Compound  Space group  Case  Functional  Remark  Result
Zn2InAl3O8  Cm  -3% biaxial strain in the (010) plane  SevenNet-0 (machine-learned potential)  -  strain-induced change in total energy 16.09 meV/atom; average in-plane stress (σ$_{xx}$ + σ$_{yy}$)/2 (tensile > 0) -7.839 GPa
Pd-Ni compound PdNi$_6$  R-3, #148  +2.25% shear strain between [1-100] and [0001]  MACE-MPA-0 (machine-learned potential)  -  strain-induced change in total energy 1.321 meV/atom; stress in shear 1.635 GPa
Ni-Cu-Al compound Ni$_3$Cu$_2$Al$_5$  P4/mmm, #123  +3% uniaxial strain along [110]  PBE  doubtful  strain-induced change in total energy 5.477 meV/atom
AlTa$_3$C$_2$ MAX phase  -  -1% biaxial strain in the (0001) plane  PET-OMAD-S (machine-learned potential)  -  strain-induced change in total energy 2.965 meV/atom; average in-plane stress (σ$_{xx}$ + σ$_{yy}$)/2 (tensile > 0) -3.763 GPa
manganese nitride Mn$_4$N  Pm-3m, #221  +2.4% biaxial strain in the (111) plane  PET-OMat-S (machine-learned potential)  -  strain-induced change in total energy 10.71 meV/atom; average in-plane stress (σ$_{xx}$ + σ$_{yy}$)/2 (tensile > 0) 5.992 GPa
Hf$_2$SSe$_3$  -  two-dimensional crystal, +6% biaxial strain in its plane  CHGNet 0.3.0 (machine-learned potential)  -  strain-induced change in total energy 33.60 meV/atom; average in-plane stress (tensile positive) 2.364 N/m
indium gallium aluminum phosphide InGaAlP$_3$  Cm, #8  -0.75% biaxial strain in the (100) plane  GFN1-xTB (tight binding)  -  strain-induced change in total energy 1.126 meV/atom; average in-plane stress (σ$_{xx}$ + σ$_{yy}$)/2 (tensile > 0) -1.028 GPa
hexagonal Mg2Ni  P6222  -1% uniaxial strain along [0001]  PET-OMat-S (machine-learned potential)  -  strain-induced change in total energy 0.604 meV/atom; σ (uniaxial, tension positive) -1.112 GPa
Ni$_2$Co$_2$GeSi$_3$  Pm, #6  -1.5% biaxial strain in the (001) plane  PET-OMat-S (machine-learned potential)  -  strain-induced change in total energy 4.951 meV/atom; average in-plane stress (σ$_{xx}$ + σ$_{yy}$)/2 (tensile > 0) -4.247 GPa
Pb$_3$Se$_2$Te  P-3m1, #164  -1.5% biaxial strain in the (0001) plane  r²SCAN  -  strain-induced change in total energy 3.276 meV/atom; average in-plane stress (σ$_{xx}$ + σ$_{yy}$)/2 (tensile > 0) -1.117 GPa
rutile SnO$_2$  -  +3% biaxial strain in the (001) plane, other dimensions held  PET-OMat-S (machine-learned potential)  -  strain-induced change in total energy 21.77 meV/atom; average in-plane stress (σ$_{xx}$ + σ$_{yy}$)/2 (tensile > 0) 8.404 GPa
cesium copper niobium selenide Cs$_2$CuNbSe$_4$  Fddd, #70  +3% uniaxial strain along [001]  PBEsol  -  strain-induced change in total energy 1.471 meV/atom; σ (uniaxial, tension positive) 0.508 GPa
Sn4S5Se3  -  sheet, +1% uniaxial strain in its plane, at right angles to a shortest lattice vector  LDA  -  strain-induced change in total energy 0.699 meV/atom; uniaxial membrane stress (negative in compression) 0.681 N/m
α-LiAlO2  R-3m  +2% biaxial strain in the (0001) plane  SevenNet-0 (machine-learned potential)  -  strain-induced change in total energy 8.327 meV/atom; average in-plane stress (σ$_{xx}$ + σ$_{yy}$)/2 (tensile > 0) 7.707 GPa
calcium fluoride CaF$_2$  Fm-3m, #225  +2% biaxial strain in the (001) plane  PBEsol  -  strain-induced change in total energy 5.088 meV/atom; average in-plane stress (σ$_{xx}$ + σ$_{yy}$)/2 (tensile > 0) 3.516 GPa
1T-SnSe2  P-3m1  +2.4% biaxial strain in the (0001) plane, other dimensions held  PBE+D3(BJ)  -  strain-induced change in total energy 10.90 meV/atom; average in-plane stress (σ$_{xx}$ + σ$_{yy}$)/2 (tensile > 0) 2.845 GPa
zabuyelite (Li$_2$CO$_3$)  C2/c, #15  +2.4% biaxial strain in the (001) plane  SevenNet-0 (machine-learned potential)  -  strain-induced change in total energy 3.867 meV/atom; average in-plane stress (σ$_{xx}$ + σ$_{yy}$)/2 (tensile > 0) 2.515 GPa
aluminum gallium oxide AlGa$_3$O$_6$  Cm, #8  +1% biaxial strain in the (010) plane  PBEsol  -  strain-induced change in total energy 1.948 meV/atom; average in-plane stress (σ$_{xx}$ + σ$_{yy}$)/2 (tensile > 0) 3.733 GPa
SnSi$_2$CGe$_2$  Imm2, #44  +1% biaxial strain in the (001) plane  PBEsol  -  strain-induced change in total energy 1.615 meV/atom; average in-plane stress (σ$_{xx}$ + σ$_{yy}$)/2 (tensile > 0) 1.371 GPa
indium gallium nitride InGaN$_2$  P3m1, #156  -2% uniaxial strain along [11-20]  PBEsol  -  strain-induced change in total energy 3.419 meV/atom; σ (uniaxial, tension positive) -4.032 GPa
Ge$_2$STe  Cm, #8  -2.25% biaxial strain in the (100) plane  MACE-MPA-0 (machine-learned potential)  -  strain-induced change in total energy 5.203 meV/atom; average in-plane stress (σ$_{xx}$ + σ$_{yy}$)/2 (tensile > 0) -1.442 GPa
strontium titanium oxide SrTiO$_3$  Amm2, #38  +1% biaxial strain in the (010) plane  PBEsol  -  strain-induced change in total energy 2.716 meV/atom; average in-plane stress (σ$_{xx}$ + σ$_{yy}$)/2 (tensile > 0) 3.568 GPa
SrCaAl4Si4  P2/m  -3% biaxial strain in the (001) plane, other dimensions held  PBE  -  strain-induced change in total energy 22.31 meV/atom; average in-plane stress (σ$_{xx}$ + σ$_{yy}$)/2 (tensile > 0) -5.802 GPa
copper sulfide CuS  P4$_2$/mmc, #131  -1.5% uniaxial strain along [110]  MACE-MPA-0 (machine-learned potential)  -  strain-induced change in total energy 0.255 meV/atom; σ (uniaxial, tension positive) -0.302 GPa
titanium niobium tantalum oxide TiNb$_2$TaO$_8$  Pm, #6  +1.6% biaxial strain in the (010) plane  SevenNet-l3i5 (machine-learned potential)  -  strain-induced change in total energy 5.473 meV/atom; average in-plane stress (σ$_{xx}$ + σ$_{yy}$)/2 (tensile > 0) 4.559 GPa
Au2Pb  Fd-3m  +1.2% biaxial strain in the (110) plane  LDA  -  strain-induced change in total energy 2.886 meV/atom; average in-plane stress (σ$_{xx}$ + σ$_{yy}$)/2 (tensile > 0) 1.878 GPa
indium nitride InN  -  -2% biaxial strain in the (10-10) plane  PET-OMat-S (machine-learned potential)  -  strain-induced change in total energy 8.636 meV/atom; average in-plane stress (σ$_{xx}$ + σ$_{yy}$)/2 (tensile > 0) -4.300 GPa
rhenium tungsten molybdenum oxide Re$_2$WMoO$_{12}$  P4mm, #99  +1.6% biaxial strain in the (001) plane, other dimensions held  PBEsol  doubtful: the cell's symmetry or starting geometry may have kept it from a lower structure  strain-induced change in total energy 13.07 meV/atom; average in-plane stress (σ$_{xx}$ + σ$_{yy}$)/2 (tensile > 0) 8.817 GPa
europium zinc germanide EuZn$_2$Ge$_2$  P4/nmm, #129  +4.5% biaxial strain in the (110) plane, other dimensions held  PET-OMat-S (machine-learned potential)  -  strain-induced change in total energy 32.38 meV/atom; average in-plane stress (σ$_{xx}$ + σ$_{yy}$)/2 (tensile > 0) 5.092 GPa
InGa$_2$P$_2$As  Imm2, #44  -1.6% uniaxial strain along [100]  GFN1-xTB (tight binding)  -  strain-induced change in total energy 1.767 meV/atom; σ (uniaxial, tension positive) -1.501 GPa
Fe2O3  R-3c  -3% biaxial strain in the (0001) plane, other dimensions held  rigid-ion Morse (force field)  -  strain-induced change in total energy 31.09 meV/atom; average in-plane stress (σ$_{xx}$ + σ$_{yy}$)/2 (tensile > 0) -18.61 GPa
LuScSi2O7  C2  +3.6% biaxial strain in the (100) plane, other dimensions held  MACE-MPA-0 (machine-learned potential)  -  strain-induced change in total energy 31.30 meV/atom; average in-plane stress (σ$_{xx}$ + σ$_{yy}$)/2 (tensile > 0) 10.71 GPa